| Compound | Symmetry | Case | Theory | Remark | Isotropic ⁹¹Zr hyperfine coupling a [MHz] |
|---|---|---|---|---|---|
| monoclinic ZrO2 | P21/c | La on Zr's site next to N on O's site, charge +3, spin 1/2, on the O site with 3 Zr at a mean 2.09 Å, about C1 symmetry, nucleus: Zr with 7 O at 2.04 to 2.31 Å, 3.08 Å from the atom with the most spin | DD-PBE0 on HSE06 geometries | the isotropic part is numerically unsure by about 3 MHz; the isotropic part lacks core polarization | -16.3 |